First-principles data

According to r²SCAN+rVV10, an isolated Ag adatom on Cu(111) has a nearest-neighbor Cu distance at the lowest-energy site of 2.54 Å, a zad − z_top(clean) at the lowest-energy site of 2.05 Å, a Bader charge at the most stable site of 0.02 e, an absolute Hirshfeld spin moment of the adatom at its most stable site of 0.00 μB and an energy in the hcp hollow less that in the fcc hollow of 0.008 eV.